DFT results

Formula	Case	Method	Remark	Result
an isolated pair of neutral Sr and La atoms	lowest electronic state found, classical scattering by the repulsive part of the potential, by centre-of-mass energy	scalar-relativistic PBE0	not checked against measurements	momentum-transport cross section for collisions at 100 eV 5.85 Å²; momentum-transport cross section for collisions at 300 eV 3.57 Å²; momentum-transport cross section for collisions at 1000 eV 1.90 Å²; momentum-transport cross section for collisions at 3000 eV 1.01 Å²
initially pristine α-MoO₃(010) with HF adsorbed at 3.1 nm⁻²	periodic surface cell, 1.29 nm² in area	r2SCAN+rVV10	from a provisional projection; the slab may be too thin	mean ICOHP per H-F bond, added H with 1 F neighbors -8.94 eV; mean ICOBI per H–F bond, added H with 1 F neighbors 0.61